First-principles data

Crystal & Space group & Method & States at the Fermi level [per eV per atom] \\
\hline
Ga3Hf5S & P6_3/mcm & r2SCAN & 0.53 \\